Calculated properties

## Na2Ca3Al2F14 [I213]
r2SCAN meta-GGA results
calculated density: 3.04 g/cc
energy relative to competing phases: 0 meV atom⁻¹
E_coh per atom: 5.22 eV/atom
experiment: density = 2.974 g/cm³ (verneite, from unit cell and empirical formula of natural sample, X-ray density)

## Rh2H3 [P-3m1, No. 164]
r2SCAN meta-GGA results
formation energy per atom: 0.1 eV/atom

## Ga4Te7Cl2 [P2/m, No. 10]
r2SCAN+rVV10 results
hole effective mass in the heaviest direction: 6.26 m_0
vertical energy spacing from the valence band edge to the next band below: 0.48 eV
smallest vertical gap to the next band up among states near the conduction band edge: 0.15 eV
closest approach in energy of the top valence band to the next lower band around the VBM: 0.27 eV
energy of the lowest opposite-spin conduction state above the conduction band minimum: 0.00 eV
magnitude of the exchange splitting of the valence band edge: 0.00 eV

## Tl2GeAs2 [Ibam, No. 72]
r2SCAN+rVV10 results
net magnetic moment μ: 0.0 Bohr magnetons per atom

## Sb2O2ICl [C2/m, No. 12]
r2SCAN with independent particles and HSE06's gap results
absorption coefficient at 350 nm: 6.47 per μm

## ZrCs2O3 [Cmcm, No. 63]
G0W0@r2SCAN results
min. Eg^dir (G0W0, r2SCAN start): 6.19 eV
lowest direct bandgap relative to the fundamental bandgap (one-shot GW from r2SCAN): 0.03 eV

## GaInZnSe4 [I-4, No. 82]
r2SCAN meta-GGA results
calculated density: 5.22 g/cc
energy relative to competing phases: 3 meV atom⁻¹
E_coh per atom: 3.16 eV/atom

## AcAlSi [P-6m2]
DFT (PBE) results
net magnetic moment μ: 0.0 Bohr magnetons per atom

## ordered Na0.25Li0.75I [R-3m, No. 166]
a symmetry test for piezoelectricity results
abs(d33): 0.0 pC/N
max. k_t²: 0.0 %
piezoelectric charge coefficient d33 along the direction of its maximum: 0.0 pC/N
maximum longitudinal piezoelectric stress coefficient: 0.00 C/m²
max. clamped-film piezoelectric constant e31,f: 0.00 C/m²
maximum longitudinal piezoelectric voltage coefficient: 0 mV m/N

## USc2O5F2 [P4/mmm, No. 123]
r2SCAN meta-GGA results
remark: without LO-TO splitting
maximum zone-center phonon frequency (no LO-TO splitting): 687 cm-1

## K3LuP2O8 [P-3m1, No. 164]
r2SCAN meta-GGA results
net magnetic moment μ: 0.0 Bohr magnetons per atom

## CrIn3O6 [P1, No. 1]
r2SCAN+U results
highest magnetic moment on any atom: 2.49 μ_B
saturation magnetization: 0.28 T
E(lowest non-FM order) − E(FM): 0.5 meV per magnetic atom

## β-CuN3
HSE06 hybrid DFT results
calculated band gap Eg: 2.1 eV
experiment: CuN3 (I41/a): band gap = 4.17 eV

## CuPdLiSi [F-43m, No. 216]
anisotropic Eliashberg theory in r2SCAN results
Tc within anisotropic Migdal-Eliashberg theory at the r2SCAN level: 0.8 K

## CaGeO3 [R-3c]
r2SCAN meta-GGA results
formation energy per atom: -2.5 eV/atom
experiment: CaGeO3 (triclinic, P-1): formation enthalpy = -1285.3 kJ/mol (298 K)

## TlAgTe [F-43m]
r2SCAN meta-GGA results
calculated density: 8.33 g/cc
energy relative to competing phases: 81 meV atom⁻¹
E_coh per atom: 2.59 eV/atom

## Y4CS3 [I4/mmm]
r2SCAN meta-GGA results
r2SCAN plasma frequency: 4.80 eV
electrical resistivity of a square nanowire 8 nm wide at room temperature (r2SCAN): 36.9 uOhm cm
phonon-limited resistivity at 77 K from the Ziman formula (r2SCAN): 3.72 uOhm cm
temperature coefficient of the phonon-limited resistivity at room temperature in r2SCAN: 0.38 % per K
τ_Drude (300 K, r2SCAN): 8.1 fs
resistivity anisotropy ρ_max/ρ_min (r2SCAN): 1.37

## SnAlLa [P-6m2, No. 187]
r2SCAN meta-GGA results
mean atomic volume: 27 Å^3/atom

## Pb2O5S [C2/m, No. 12]
r2SCAN meta-GGA results
calculated density: 6.95 g/cc
E_coh per atom: 4.37 eV/atom
experiment: density = 6.92 g/cm³ (lanarkite, given as specific gravity)

## IrBaRbH6 [P6_3mc, No. 186]
r2SCAN meta-GGA results
formation energy per atom: -0.6 eV/atom

## Sn3Ir2Te3 [R-3]
r2SCAN+rVV10 results
calculated density: 9.04 g/cc
energy relative to competing phases: 39 meV atom⁻¹
E_coh per atom: 4.55 eV/atom

## LuCd2 [P6/mmm]
isotropic Eliashberg theory in PBEsol results
isotropic Eliashberg Tc: 0.2 K

## YSnSi [Cmcm]
r2SCAN meta-GGA results
formation energy per atom: -0.6 eV/atom

## Ba2Tl2Si2O7 [R-3m, No. 166]
r2SCAN, averaged at 300 K results
mean hole effective mass mh*: 1.27 m_0